Q: What does rev-vdW-DF2 give for GeSnTe₂ (Pmn2₁)?
A: The formation energy is -0.16 eV per atom.

Task: estimate the HSEsol result for FrTlLu2Se4 (P-6m2).
Answer: formation energy -1.67 eV per atom

Task: estimate the DFT (PBE) result for CaO₅Sc₂Sr (Cmcm).
Answer: formation energy -3.22 eV per atom

Q: What does r2SCAN meta-GGA give for Ag₂O₆RuTa (R3̄)?
A: The formation energy is -1.47 eV per atom.

Q: What does r²SCAN+rVV10 give for BiBr₆K₃ (P2₁/c)?
A: The formation energy is -1.54 eV per atom.

Task: estimate the PBE+D3 result for Cl₄H₂O₂ (P2₁/c).
Answer: formation energy -0.38 eV per atom

Task: estimate the HSE06 hybrid DFT result for InLu₃O₆ (P2₁/c).
Answer: formation energy -3.06 eV per atom

Q: What does r²SCAN+rVV10 give for AgI₃Zn (Cm)?
A: The formation energy is -0.49 eV per atom.

Task: estimate the r2SCAN meta-GGA result for Th6Ni5Bi8 (I-4).
Answer: formation energy -0.73 eV per atom

Q: What does r²SCAN+rVV10 give for CCl₂Nb₂ (R3̄m)?
A: The formation energy is -1.25 eV per atom.

Task: estimate the r2SCAN meta-GGA result for Lu₄O₁₂Zr₃ (R3).
Answer: formation energy -3.80 eV per atom

Task: estimate the r2SCAN meta-GGA result for LuCmO₃ (R3̄).
Answer: formation energy -3.63 eV per atom

Task: estimate the DFT (PBE) result for B₄CeIr₂Os₂ (P4̄).
Answer: formation energy -0.47 eV per atom

Q: What does r²SCAN+U give for Ac₂MnNiO₆ (I4/m)?
A: The formation energy is -2.84 eV per atom.

Task: estimate the r²SCAN+D4 result for (CH₄O)(Cl₂) (P2₁).
Answer: formation energy -0.41 eV per atom

Q: What does r2SCAN meta-GGA give for CuNaS₂Zn (P3m1)?
A: The formation energy is -0.86 eV per atom.

Q: What does r²SCAN+D3 give for CuLuTe₂ (P3m1)?
A: The formation energy is -0.95 eV per atom.

Task: estimate the r2SCAN meta-GGA result for SiAsH (R3).
Answer: formation energy -0.04 eV per atom

Task: estimate the r2SCAN meta-GGA result for Nb₂NiOs₅ (Pmmn).
Answer: formation energy -0.13 eV per atom

Q: What does r2SCAN meta-GGA give for GeHfSc₃Si₇ (Pmm2)?
A: The formation energy is -0.53 eV per atom.

Q: What does r²SCAN+rVV10 give for Br₆NaSb (R3)?
A: The formation energy is -0.80 eV per atom.

Task: estimate the HSE06 hybrid DFT result for BiKO₆Ti₂ (I4mm).
Answer: formation energy -2.50 eV per atom

Task: estimate the DFT (PBE) result for ScCo2Si2 (I4/mmm).
Answer: formation energy -0.79 eV per atom

Task: estimate the r2SCAN meta-GGA result for Na2CdS2 (P21/c).
Answer: formation energy -1.09 eV per atom